First-principles data

Compound & Case & Method & Remark & Energy relative to the H adatom [eV] \\
\hline
subsurface H interstitial in Pt(111) & 10.6 H/nm² adlayer (5 per cell), weakest-bound atom placed in its most stable position at most 2.15 Å beneath the surface, all others adsorbed & RPBE on rescaled rev-vdW-DF2 geometries & the same calculation in rev-vdW-DF2 missed its lab check on pure metals & 0.66 \\
H at a subsurface interstitial site of Si-terminated ZrSi$_{2}$(021) & axes c < a < b, the most weakly bound atom of an adsorbed layer of 9.8 H atoms/nm² (6 per cell), with the others left on the surface, most stable site 2.58 to 5.16 Å deep & BEEF-vdW on rescaled rev-vdW-DF2 geometries & the same calculation in rev-vdW-DF2 missed its lab check on pure metals & 1.14 \\
subsurface H interstitial in Rh(100) & 15.5 H/nm² adlayer (9 per cell), weakest-bound atom placed in its most stable position at most 2.15 Å beneath the surface, all others adsorbed & BEEF-vdW on rescaled rev-vdW-DF2 geometries & the same calculation in rev-vdW-DF2 missed its lab check on pure metals & 0.53 \\